Calculated properties

hafnium diboride [P6/mmm, hexagonal], AlB2 prototype, fully relaxed shear in the (0001)[1-100] slip system; r2SCAN; length of the most stretched Hf–B bond at 0% shear strain 2.512 angstrom; length of the most stretched Hf–B bond at 1.4% shear strain 2.530 angstrom; length of the most stretched Hf–B bond at 3.5% shear strain 2.559 angstrom; length of the most stretched Hf–B bond at 7% shear strain 2.610 angstrom; length of the most stretched Hf–B bond at 10.5% shear strain 2.665 angstrom; length of the most stretched Hf–B bond at 14% shear strain 2.724 angstrom